Computed values

β-Si3N4(0001) with 6.0 NH2 and 6.0 NH per nm², band of the twist of CH2 bonded to two C (mixed with the rock of CH3 bonded to C; bend of CH bonded to two C and Ru; one mode per cell) at the reacting site after the step N-H* + Ru(EtCp)(dmpd) → N-Ru(EtCp)* + Hdmpd (dmpd = 2,4-dimethylpentadienyl), 1.5 nm² cell by r2SCAN+rVV10 (remark: such values missed their lab check in r2SCAN+rVV10; the product may have lower forms) => harmonic normal-mode frequency 1282 1/cm, harmonic wavenumber after deuteration (H → D) 978 1/cm
amorphous Ga-Zn-O with Ga:Zn = 2:1, O atom (bonded to 4 Zn; to 3 Zn without the defect; 3.58 Å from the defect) at interstitial H (charge +1; as a hydroxyl; nearest metals Ga at 2.4 Å, Zn at 2.5 Å, Zn at 2.6 Å, Ga at 2.7 Å and Ga at 3.0 Å) by LAK on r2SCAN geometries (remark: such values missed their lab check; a learned potential made the glass; includes a lasting rearrangement of the glass) => ¹⁷O NMR quadrupolar coupling parameter C_Q 2.26 MHz
zinc-blende gallium monoarsenide (F-43m), O-Be pair (O_As–Be_Ga), charge -1, spin 1/2, about Cs symmetry, nucleus: As with 4 Ga at 2.44 to 2.46 Å, 2.46 Å from the atom with the most spin, mean of 2 alike by PBEsol on HSE06 geometries (remark: this charge is never the stable one; the isotropic part lacks core polarization; in a test radical the isotropic part was over 25% off the all-electron value) => isotropic hyperfine coupling to arsenic-75 68.7 MHz, axial hyperfine interaction parameter b for ⁷⁵As (where A∥ = a + 2b) 11.7 MHz
La2Si2O7 with an amorphous structure, reaction Si-O + H2 → Si-H + H-O of one molecule with one Si-O bond, local environment of one typical 1.63 Å bond: 4 O around the attacked Si, 1 Si and 2 La around the leaving O, whose remaining bonds make 103° and 134° with that bond by rev-vdW-DF2 on r2SCAN+rVV10 geometries (remark: the same calculation in r2SCAN+rVV10 missed its lab check on reaction energies; a learned potential made the glass; other bonds change too; the search is unsure in glasses with a metal) => net reaction energy E_rxn (reference: molecule in vacuum and empty glass matrix, negative values favorable) 2.10 eV